r2SCAN+rVV10 with HSE06 band edges predicts that P63/mmc Zr2InN(0001) on P21/c La2Si2O7(011) (remark: this method failed a lab check: a barrier's change between two metals on one substrate) has a Schottky barrier Φ$_{n}$ of 3.27 eV and a Schottky barrier Φ$_{p}$ of 3.67 eV. r2SCAN+rVV10 with HSE06 band edges gives Fm-3m Al(100) on I-42d CuGaTe2(103), fit 3 (remark: this method failed a lab check: a barrier's change between two metals on one substrate) a Schottky barrier Φ$_{n}$ of 0.716 eV and a Schottky barrier Φ$_{p}$ of 0.484 eV. r2SCAN+rVV10 with HSE06 band edges gives Pna2$_{1}$ BiInO$_{3}$(010) covered by Im$\bar{3}$m Na(110) (remark: this method failed a lab check: a barrier's change between two metals on one substrate) a Schottky barrier Φ$_{n}$ of 1.22 eV and a Schottky barrier Φ$_{p}$ of 2.62 eV. r2SCAN+rVV10 with HSE06 band edges predicts that Pm$\bar{3}$m KMgF$_{3}$(100) covered by Fm$\bar{3}$m Pt(100) (remark: this method failed a lab check: a barrier's change between two metals on one substrate) has a Schottky barrier Φ$_{n}$ of 5.24 eV and a Schottky barrier Φ$_{p}$ of 4.56 eV. r2SCAN+rVV10 with HSE06 band edges predicts that a Cu(100) contact to single-layer SnS (remark: this method failed a lab check: a barrier's change between two contacts, against spectra) has a Schottky barrier Φ$_{n}$ of 0.760 eV and a Schottky barrier Φ$_{p}$ of 1.38 eV. r2SCAN+rVV10 with HSE06 band edges predicts that Fm-3m Ag(100) on I-4 Cu2ZnGeTe4(100), fit 3 (remark: this method failed a lab check: a barrier's change between two metals on one substrate) has a Schottky barrier Φ$_{n}$ of 0.236 eV and a Schottky barrier Φ$_{p}$ of 0.153 eV. r2SCAN+rVV10 with HSE06 band edges gives P63/mmc V2AlC(0001) on Fm-3m LiBr(100) (remark: this method failed a lab check: a barrier's change between two metals on one substrate) a Schottky barrier Φ$_{n}$ of 1.64 eV and a Schottky barrier Φ$_{p}$ of 4.49 eV. r2SCAN+rVV10 with HSE06 band edges predicts that R$\bar{3}$m B$_{6}$P(10$\bar{1}$1) covered by Im$\bar{3}$m W(110), lattice match 2 (remark: this method failed a lab check: a barrier's change between two metals on one substrate) has a Schottky barrier Φ$_{n}$ of 1.25 eV and a Schottky barrier Φ$_{p}$ of 1.96 eV. r2SCAN+rVV10 with HSE06 band edges predicts that P6$_{3}$/mmc WS$_{2}$(0001) covered by P6$_{3}$/mmc Pt$_{2}$B(0001) (remark: this method failed a lab check: a barrier's change between two metals on one substrate) has a Schottky barrier Φ$_{n}$ of 0.788 eV and a Schottky barrier Φ$_{p}$ of 0.716 eV. r2SCAN+rVV10 with HSE06 band edges gives Pmmn RuB2(110) on I-42d ZnGeAs2(110) (remark: this method failed a lab check: a barrier's change between two metals on one substrate) a Schottky barrier Φ$_{n}$ of 0.419 eV and a Schottky barrier Φ$_{p}$ of 0.602 eV. r2SCAN+rVV10 with HSE06 band edges predicts that R$\bar{3}$m Ba$_{3}$Nb$_{2}$O$_{8}$(0001) covered by P6$_{3}$/mmc Lu(0001) (remark: this method failed a lab check: a barrier's change between two metals on one substrate) has a Schottky barrier Φ$_{n}$ of 1.54 eV and a Schottky barrier Φ$_{p}$ of 4.65 eV. r2SCAN+rVV10 with HSE06 band edges predicts that P4/mmm NbIr(101) on F-43m AlSb(110) (remark: this method failed a lab check: a barrier's change between two metals on one substrate) has a Schottky barrier Φ$_{n}$ of 0.809 eV and a Schottky barrier Φ$_{p}$ of 0.745 eV. r2SCAN+rVV10 with HSE06 band edges gives I-43d Cu15Si4(100) on Cmcm SnSe(010) (remark: this method failed a lab check: a barrier's change between two metals on one substrate) a Schottky barrier Φ$_{n}$ of -0.0157 eV and a Schottky barrier Φ$_{p}$ of 0.505 eV. r2SCAN+rVV10 with HSE06 band edges predicts that Fd$\bar{3}$m Mg$_{2}$GeO$_{4}$(110) covered by Im$\bar{3}$m Na(110) (remark: this method failed a lab check: a barrier's change between two metals on one substrate) has a Schottky barrier Φ$_{n}$ of 1.44 eV and a Schottky barrier Φ$_{p}$ of 3.80 eV. r2SCAN+rVV10 with HSE06 band edges predicts that Fm-3m HfN(100) on C2/m Lu2Si2O7(010) (remark: this method failed a lab check: a barrier's change between two metals on one substrate) has a Schottky barrier Φ$_{n}$ of 1.20 eV and a Schottky barrier Φ$_{p}$ of 5.53 eV. r2SCAN+rVV10 with HSE06 band edges predicts that F$\bar{4}$3m GaP(100) covered by Fm$\bar{3}$m YSe(100) (remark: this method failed a lab check: a barrier's change between two metals on one substrate) has a Schottky barrier Φ$_{n}$ of 1.01 eV and a Schottky barrier Φ$_{p}$ of 1.20 eV. r2SCAN with HSE06 band edges predicts that Mo$_{3}$Si in contact with ZnSe(110) (remark: this method failed a lab check: a barrier's change between two contacts on one III–V crystal; this method failed a lab check: a barrier's change between two nitrides or other such compounds on Si or Ge) has a Schottky barrier Φ$_{n}$ of 1.08 eV and a Schottky barrier Φ$_{p}$ of 1.21 eV. r2SCAN+rVV10 with HSE06 band edges predicts that P-6m2 MoC(10-10) on P4/nmm SnO(001), fit 2 (remark: this method failed a lab check: a barrier's change between two metals on one substrate) has a Schottky barrier Φ$_{n}$ of -0.268 eV and a Schottky barrier Φ$_{p}$ of 0.510 eV. r2SCAN+rVV10 with HSE06 band edges gives a Ti$_{2}$CCl$_{2}$ contact to single-layer antimonene (remark: this method failed a lab check: a barrier's change between two contacts, against spectra) a Schottky barrier Φ$_{n}$ of 1.01 eV and a Schottky barrier Φ$_{p}$ of 0.457 eV. r2SCAN+rVV10 with HSE06 band edges gives I4/mcm Nb5Si3(110) on P212121 ZnO2H2(001), fit 2 (remark: this method failed a lab check: a barrier's change between two metals on one substrate) a Schottky barrier Φ$_{n}$ of 0.323 eV and a Schottky barrier Φ$_{p}$ of 4.60 eV. r2SCAN+rVV10 with HSE06 band edges predicts that I$\bar{4}$2d SiO$_{2}$(110) covered by F$\bar{4}$3m NiMnSb(111) (remark: this method failed a lab check: a barrier's change between two metals on one substrate) has a Schottky barrier Φ$_{n}$ of 3.43 eV and a Schottky barrier Φ$_{p}$ of 4.40 eV. r2SCAN+rVV10 with HSE06 band edges gives P$\bar{3}$m1 Ge$_{2}$Sb$_{2}$Te$_{5}$(0001) covered by P6$_{3}$/mmc Zn(0001) (remark: this method failed a lab check: a barrier's change between two metals on one substrate) a Schottky barrier Φ$_{n}$ of -0.103 eV and a Schottky barrier Φ$_{p}$ of 0.435 eV. r2SCAN+rVV10 with HSE06 band edges gives Pbcn MgTe$_{2}$O$_{5}$(110) covered by Pnnm CuSe$_{2}$(101) (remark: this method failed a lab check: a barrier's change between two metals on one substrate) a Schottky barrier Φ$_{n}$ of 2.16 eV and a Schottky barrier Φ$_{p}$ of 1.11 eV. r2SCAN+rVV10 with HSE06 band edges predicts that Fm-3m Au(111) on P42/mnm FeGa3(111) (remark: this method failed a lab check: a barrier's change between two metals on one substrate) has a Schottky barrier Φ$_{n}$ of 0.557 eV and a Schottky barrier Φ$_{p}$ of 0.363 eV. r2SCAN+rVV10 with HSE06 band edges gives a Fe(110) contact to single-layer MoSSe (S side down) (remark: this method failed a lab check: a barrier's change between two contacts, against spectra) a Schottky barrier Φ$_{n}$ of 0.640 eV and a Schottky barrier Φ$_{p}$ of 1.31 eV. r2SCAN+rVV10 with HSE06 band edges gives Fm-3m Pt(111) on P21/m HfS3(001) (remark: this method failed a lab check: a barrier's change between two metals on one substrate) a Schottky barrier Φ$_{n}$ of 0.422 eV and a Schottky barrier Φ$_{p}$ of 1.52 eV. r2SCAN+rVV10 with HSE06 band edges gives Cmcm TaB(010) on P-4m2 InGaP2(112) [zincblende (110)] (remark: this method failed a lab check: a barrier's change between two metals on one substrate) a Schottky barrier Φ$_{n}$ of 0.915 eV and a Schottky barrier Φ$_{p}$ of 0.866 eV. r2SCAN+rVV10 with HSE06 band edges predicts that a Zn(0001) contact to single-layer BiOI (remark: this method failed a lab check: a barrier's change between two contacts, against spectra) has a Schottky barrier Φ$_{n}$ of -0.305 eV and a Schottky barrier Φ$_{p}$ of 2.36 eV. r2SCAN+rVV10 with HSE06 band edges predicts that RuAl(110) on HfO2(001) (tetragonal zirconia structure) has a Schottky barrier Φ$_{n}$ of 1.87 eV. r2SCAN+rVV10 with HSE06 band edges gives a HfTe$_{2}$ contact to single-layer HfS$_{2}$ (remark: this method failed a lab check: a barrier's change between two contacts, against spectra) a Schottky barrier Φ$_{n}$ of 0.269 eV and a Schottky barrier Φ$_{p}$ of 1.78 eV. r2SCAN+rVV10 with HSE06 band edges predicts that Fm$\bar{3}$m SrO(100) covered by R$\bar{3}$m Bi$_{4}$Se$_{3}$(0001) (remark: this method failed a lab check: a barrier's change between two metals on one substrate) has a Schottky barrier Φ$_{n}$ of 3.48 eV and a Schottky barrier Φ$_{p}$ of 1.29 eV. r2SCAN+rVV10 with HSE06 band edges gives Rh(111) on top of TiO$_{2}$(101) (rutile structure) a Schottky barrier Φ$_{n}$ of 0.965 eV. Measurements on Rh on TiO2 (rutile) find a Schottky barrier for electrons of 0.6 eV (n-type, in air).